transition-state theory on optB88-vdW//r2SCAN+rVV10 gives the reaction [C7H5O2]* + Hf(NMe2)4 → NMe2* + [C7H5O2]Hf(NMe2)3* (Hf(NMe2)4 = tetrakis(dimethylamido)hafnium) at a full inhibitor layer of benzoic acid (bound by PhCOOH + OH* → C7H5O2* + H2O; 5.0 per nm²), less one molecule per cell, on amorphous HfO2 with 6.7 OH per nm² (1.19 nm² cell, gas at 10 Pa) (remark: not checked against measurements; from a constrained structure, not a true saddle; one patch of a glass that a learned potential made; the final products' energy is unknown; with estimated vibrations) a log10 of the net rate per site in s⁻¹ at 150 °C, ignoring competing reactions of -42.3, a log10 of the net rate per site in s⁻¹ at 250 °C, ignoring competing reactions of -35.7 and a log10 of the net rate per site in s⁻¹ at 350 °C, ignoring competing reactions of -31.2.
transition-state theory on r2SCAN+rVV10 predicts that Mo(CO)6 adsorbed on a full inhibitor layer of isopropanol (bound by iPrOH → C3H7O* + ½ H2; 5.0 per nm²), less one molecule per cell, on pristine TiN(100) (1.78 nm² cell, gas at 10 Pa) (remark: not checked against measurements; with estimated vibrations) has a log10 of the equilibrium fractional coverage by the intact molecule at 250 °C, ignoring reactions of -10.6.
HSE06-D3(BJ)//r2SCAN+rVV10 gives the reaction O-H* + Ru(EtCp)(dmpd) → O-Ru(EtCp)* + Hdmpd (Ru(EtCp)(dmpd) = (2,4-dimethylpentadienyl)(ethylcyclopentadienyl)ruthenium) at a full inhibitor layer of acetic acid (bound by AcOH + OH* → C2H3O2* + H2O; 0.7 per nm²) on methylated a-SiO2 slab modeling SiOCH, bearing 2.8 Si-CH3 groups and 1.4 OH groups per nm² (1.45 nm² cell) (remark: not checked against measurements; one patch of a glass that a learned potential made; the slab may have a lower form; the top may be a constrained point on the way into the layer) a saddle-point energy relative to the isolated reactants of 0.84 eV and a ΔE‡ shift of the TS level by the inhibitor (inhibited − uninhibited, best site on each) of 0.51 eV.
transition-state theory on r2SCAN+rVV10 predicts that the reaction [C4H9S]* + HfCpCl3 → Cl* + [C4H9S]Hf(C5H5)Cl2 (HfCpCl3 = trichloro(cyclopentadienyl)hafnium) at a full inhibitor layer of butanethiol (bound by BuSH → C4H9S* + ½ H2; 6.1 per nm²), less one molecule per cell, on bare W(110) (1.48 nm² cell, gas at 10 Pa) (remark: not checked against measurements; from a constrained structure, not a true saddle; the reference layer relaxed to a lower form; with estimated vibrations) has a log10 of the pre-exponential factor for the reaction from the adsorbed state in s⁻¹ at 250 °C of 12.2 and a log k (base 10, k in s⁻¹) for the surface reaction from the adsorbed state at 250 °C of -3.9.
RPBE//r2SCAN+rVV10 gives the reaction Ru(EtCp)2 → C14H17Ru* + H* (by C-H scission; Ru(EtCp)2 = bis(ethylcyclopentadienyl)ruthenium) on clean Ru(10-10) surface (0.92 nm² cell) (remark: r2SCAN+rVV10 missed its lab check on barriers; crowded by its periodic images; its electronic state is in doubt; r2SCAN+rVV10's magnetism here may be an artefact; the adsorbed molecule has a nearly broken bond) an activation barrier relative to the adsorbed state of 0.25 eV.
RPBE//r2SCAN+rVV10 predicts that an inhibitor layer of isopropanol (bound by iPrOH → C3H7O* + ½ H2) on bare Cu(111) (1.48 nm² cell) (remark: r2SCAN+rVV10 missed its lab check on layers' densities and losses) has a saturation density of molecules, until sites are exhausted or further molecules bind over 0.5 eV more weakly than the first of 2.7 molecules per nm².